First-principles data

* transfer of one chlorine atom from SiH$_{3}$Cl* to the surface, leaving SiH$_{3}$*, on NiSi(111) (Ni/Si-terminated, 2.6 preadsorbed PF$_{3}$/nm²), 1.16 nm² of surface per periodic cell: optB88-vdW//rev-vdW-DF2 (remark: the same calculation in rev-vdW-DF2 missed its lab check on clean surfaces' barriers; an adsorbed state may be short-lived) activation barrier from the adsorbed reactant 0.63 eV
* Ir(acac)3* -> Ir(acac)2* + acac* on Ir(211), NH precoverage 5.5 per nm², 1.82 nm² cell, acac: acetylacetonate: rev-vdW-DF2 (remark: this method missed its lab check on clean surfaces' barriers; the layer rearranges into a higher form than its reference, and a lower one may exist; the search may have missed a lower arrangement of the layer; DFT didn't follow the whole path) activation barrier from the adsorbed reactant 1.97 eV, energy of the transition state relative to the gas-phase reactant 0.67 eV
* the reaction SiH3N(CH3)2* → SiH2N(CH3)2* + H* on Si-terminated tetragonal MoSi2(112) precovered with 8.1 CO per nm², 1.24 nm² cell: optB88-vdW//rev-vdW-DF2 (remark: the same calculation in rev-vdW-DF2 missed its lab check on clean surfaces' barriers; the surface itself rearranges; the layer rearranges into a lower form than its reference; the layer has a lower arrangement that the search missed; counts from the reactant's rearranged layer; the top may be too high, as its layer is in a higher form than the reactant's; may include a further rebuilding of the surface; only an estimate, as no saddle converged) activation barrier from the adsorbed reactant 1.01 eV
* SiH$_{2}$Cl$_{2}$* dissociation to SiHCl$_{2}$* + H* on the (111) face of Si-terminated CoSi$_{2}$ carrying 3.6 CO per nm², 1.12 nm² of surface per periodic cell: r²SCAN+rVV10//rev-vdW-DF2 (remark: the same calculation in rev-vdW-DF2 missed its lab check on clean surfaces' barriers) activation barrier from the adsorbed reactant 0.74 eV, reverse activation barrier from the separately adsorbed products 1.32 eV, energy of the transition state relative to the gas-phase reactant 0.28 eV
* loss of one F atom from adsorbed RuOF$_{4}$ to the Ru(0001) surface, leaving RuOF$_{3}$* and F*, at a fluorine precoverage of 11.8 atoms per nm², 1.02 nm² of surface per periodic cell: rev-vdW-DF2 (remark: this method missed its lab check on clean surfaces' barriers) activation barrier from the adsorbed reactant 1.01 eV, energy of the transition state relative to the gas-phase reactant 0.77 eV
* *CH$_{3}$OH → *CH$_{2}$OH + *H on CH$_{2}$CHCHCH$_{2}$*-precovered Mo(110), 1.8 CH$_{2}$CHCHCH$_{2}$* nm⁻², 1.12 nm² of surface per periodic cell: r²SCAN+rVV10//rev-vdW-DF2 (remark: the same calculation in rev-vdW-DF2 missed its lab check on clean surfaces' barriers; the layer has a lower arrangement that the search missed) activation barrier from the adsorbed reactant 0.78 eV, reverse activation barrier from the separately adsorbed products 1.67 eV, energy of the transition state less that on the clean surface, both relative to the gas 0.20 eV
* reaction Si2Cl6* → 2 SiCl3* on Co/Si-terminated CoSi(100) precovered with 13.7 Si per nm², 1.17 nm² of surface per periodic cell: r²SCAN+rVV10//rev-vdW-DF2 (remark: the same calculation in rev-vdW-DF2 missed its lab check on clean surfaces' barriers; the barrier may be too low, as DFT didn't follow the whole path; DFT didn't follow the whole path; the slab's lower magnetic state isn't used) activation barrier from the adsorbed reactant 0.82 eV, energy of the transition state relative to the gas-phase reactant 0.20 eV
* RuCl2(CO)3(ads) → RuCl(CO)3(ads) + Cl(ads) over H-precovered (10.3 per nm²) Ru/Si-terminated RuSi(110) of the CsCl type, simulation cell of 0.97 nm² in the surface plane: r²SCAN+rVV10//rev-vdW-DF2 (remark: the same calculation in rev-vdW-DF2 missed its lab check on clean surfaces' barriers) activation barrier from the adsorbed reactant 0.52 eV, energy of the transition state relative to the gas-phase reactant -2.13 eV, energy of the transition state less that on the clean surface, both relative to the gas 0.97 eV
* SiF$_{4}$(ads) → SiF$_{3}$(ads) + F(ads) on C54-TiSi$_{2}$(131) (Si/Ti termination, a < b < c): RPBE//rev-vdW-DF2 (remark: DFT didn't follow the whole path) activation barrier from the adsorbed reactant 0.40 eV, energy of the transition state relative to the gas-phase reactant 0.36 eV
* reaction Ni(CH2CHCH2)(Cp)* → Ni(Cp)* + CH2CHCH2* on Al/Ni-terminated NiAl(110) precovered with 2.1 CH3CH(CH2)CH3 per nm², 0.94 nm² of surface per periodic cell: r²SCAN+rVV10//rev-vdW-DF2 (remark: the same calculation in rev-vdW-DF2 missed its lab check on clean surfaces' barriers; the path may rise further; only an estimate, as no saddle converged) activation barrier from the adsorbed reactant 0.65 eV, energy of the transition state relative to the gas-phase reactant -0.18 eV
* CHNH$_{2}$* → NH$_{2}$* + CH* on Al-terminated Ni$_{2}$Al$_{3}$(10$\bar{1}$1): rev-vdW-DF2 (remark: this method missed its lab check) activation barrier from the adsorbed reactant 0.85 eV
* *(CH$_{3}$)$_{3}$CNH$_{2}$ → *CH$_{3}$C(CH$_{2}$)(CH$_{3}$)NH$_{2}$ + *H on CH$_{2}$CHCH$_{2}$*-precovered Rh(111), 3.0 CH$_{2}$CHCH$_{2}$* nm⁻², 1.01 nm² of surface per periodic cell: optB88-vdW//rev-vdW-DF2 (remark: the same calculation in rev-vdW-DF2 missed its lab check on clean surfaces' barriers; the layer rearranges into a higher form than its reference, and a lower one may exist) activation barrier from the adsorbed reactant 1.01 eV
* reaction [CH$_{3}$][N]1[Si]2[N]([CH$_{3}$])[C]12[CH$_{3}$]* → cyclo[C(CH$_{3}$)(NCH$_{3}$)N(CH$_{3}$)Si]* on Co(0001): r²SCAN+rVV10//rev-vdW-DF2 (remark: the same calculation in rev-vdW-DF2 missed its lab check; further bonds break past the saddle; the top lies below the separated reactants or products) activation barrier from the adsorbed reactant 0.55 eV
* HI* → H* + I* step on Si-terminated NiSi$_{2}$(111) carrying a preadsorbed iodine density of 6.9 per nm², 1.15 nm² of surface per periodic cell: RPBE//rev-vdW-DF2 (remark: an adsorbed state may be short-lived; the reactant is unbound in this method, so this means little) activation barrier from the adsorbed reactant 0.76 eV
* reaction Hf(N(CH3)2)3(Cp)* → Hf(N(CH3)2)2(Cp)* + N(CH3)2* on Si-terminated HfSi(210) (axes b < c < a): RPBE//rev-vdW-DF2 (remark: DFT didn't follow the whole path; the reactant is unbound in this method, so this means little) activation barrier from the adsorbed reactant 0.63 eV
* Al(Me-amd)(CH$_{3}$)* → Al(CH$_{3}$)* + Me-amd* on Al/Ru-terminated RuAl(110), Me-amd: N,N'-dimethylacetamidinate: r²SCAN+rVV10//rev-vdW-DF2 (remark: the same calculation in rev-vdW-DF2 missed its lab check; the slab's lower magnetic state isn't used) activation barrier from the adsorbed reactant 0.23 eV
* F transfer to the surface (NbF$_{5}$* → NbF$_{4}$* + F*) on the Si-terminated NbSi$_{2}$(10$\bar{1}$2) slab with a preadsorbed H layer of 9.8 atoms nm⁻², 1.53 nm² of surface per periodic cell: rev-vdW-DF2 (remark: this method missed its lab check on clean surfaces' barriers; it may split as it lands; the layer rearranges into a higher form than its reference, and a lower one may exist) activation barrier from the adsorbed reactant 0.43 eV
* SiHI$_{2}$_ad → SiHI_ad + I_ad on the (010) facet of ScSi terminated by both Sc and Si (axis lengths c < a < b): optB88-vdW//rev-vdW-DF2 (remark: the same calculation in rev-vdW-DF2 missed its lab check; the saddle has no imaginary mode on a rigid slab; a reactant or product has no intact minimum; further bonds break past the saddle) activation barrier from the adsorbed reactant 0.00 eV
* MoOCl$_{4}$* dissociation to MoCl$_{4}$* + O* on the (110) face of Si-terminated Mo$_{3}$Si carrying 3.0 N(CH$_{3}$)$_{2}$ per nm², 1.35 nm² of surface per periodic cell: r²SCAN+rVV10//rev-vdW-DF2 (remark: the same calculation in rev-vdW-DF2 missed its lab check on clean surfaces' barriers; the barrier may be too high, as the path starts above the reactants' lowest state; the saddle has no imaginary mode on a rigid slab; the layer rearranges into a higher form than its reference, and a lower one may exist) activation barrier from the adsorbed reactant 0.38 eV, energy of the transition state relative to the gas-phase reactant -3.07 eV, energy of the transition state less that on the clean surface, both relative to the gas 0.15 eV
* elementary step Al(CH$_{3}$)Cl* → AlCl* + CH$_{3}$* on the Al-terminated D0₂₃-ZrAl$_{3}$(110) slab: RPBE//rev-vdW-DF2 activation barrier from the adsorbed reactant 0.41 eV
* reaction Al(iPr-amd)(C2H5)2* → Al(iPr-amd)(C2H5)* + C2H5* on Al/Cu-terminated θ-CuAl2(101), iPr-amd: N,N'-diisopropylacetamidinate: rev-vdW-DF2 (remark: this method missed its lab check) activation barrier from the adsorbed reactant 0.37 eV, energy of the transition state relative to the gas-phase reactant -0.70 eV
* the reaction SiBr3CH3* → SiBr2CH3* + Br* on Si-terminated ZrSi2(021) (axes c < a < b): r²SCAN+rVV10//rev-vdW-DF2 (remark: the same calculation in rev-vdW-DF2 missed its lab check; the saddle is mainly another motion than the bond's breaking) activation barrier from the adsorbed reactant 0.21 eV, energy of the transition state relative to the gas-phase reactant -0.30 eV
* the reaction Al(C2H5)2(hfac)* → Al(C2H5)2* + hfac* on Al/Cu-terminated η2-CuAl(001) (axes b < c < a), hfac: hexafluoroacetylacetonate: r²SCAN+rVV10//rev-vdW-DF2 (remark: the same calculation in rev-vdW-DF2 missed its lab check; a lower path, on which other bonds change too, may exist; only an estimate, as no saddle converged) activation barrier from the adsorbed reactant 1.78 eV, energy of the transition state relative to the gas-phase reactant -1.34 eV
* elementary step Al(C$_{2}$H$_{5}$)$_{3}$* → Al(C$_{2}$H$_{5}$)$_{2}$* + C$_{2}$H$_{5}$* on RhAl(110) (Al/Rh termination) precovered with 4.0 C$_{2}$H$_{5}$ per nm², 1.01 nm² of surface per periodic cell: r²SCAN+rVV10//rev-vdW-DF2 (remark: the same calculation in rev-vdW-DF2 missed its lab check on clean surfaces' barriers; it may split as it lands; the barrier may be too high, as the path starts above the reactants' lowest state; the layer rearranges into a higher form than its reference, and a lower one may exist; the saddle is mainly another motion than the bond's breaking) activation barrier from the adsorbed reactant 0.65 eV